Simulation summary

When an O vacancy with added H near the interface of SiO2 on Si(001) (model 2) (z = 0.8 Å into Si, with z = 0 at interface 1) is calculated with HSE06 (remark: one site in one model; the passivant doesn't stay bonded at the defect; includes a wider rearrangement of the stack; this method missed its lab check), the trap energy ET − EV for the +1/0 transition, referenced to the Si valence band is 0.41 eV and the trap energy ET − EV for the 0/-1 transition, referenced to the Si valence band is 0.88 eV.

When oxygen vacancy near the interface of silicon (001) with HfO₂ (amorphous HfO₂ side, 2.7 Å from Si/HfO₂ interface 1 at the upper Si(001) face, site coordinated to 3 Hf) is calculated with TASK (remark: one site in one model; one charge is only metastable; the same calculation in HSE06 missed its lab check), the trap energy ET − EV for the +1/0 transition, referenced to the Si valence band is 1.28 eV.

When a Si dangling bond (backed by three Si) near the interface of La-doped HfO2/SiO2 on Si(001) (0.7 Å into the Si from interface 4, the lower (001) face of Si against SiO2) is calculated with TASK (remark: one site in one model; one charge is only metastable; the same calculation in HSE06 failed its lab check), the trap energy ET − EV for the +1/0 transition, referenced to the Si valence band is -0.06 eV.

We ran HSE06 on a Si dangling bond (backed by three Si, a centre of the Pb family) near the interface of Si(001)/Si₄O₅N₂ system (z = 0.9 Å into Si, with z = 0 at interface 1) (remark: one site in one model; one charge is only metastable; this method failed its lab check) and found that its trap energy ET − EV for the +1/0 transition, referenced to the Si valence band is -0.16 eV, its EC − Et (+1/0, Si) is 1.28 eV, its E(+1/0) − EV, with EV of amorphous Si₄O₅N₂ is 2.34 eV and its trap depth below the conduction band of amorphous Si₄O₅N₂, +1/0 transition is 3.66 eV.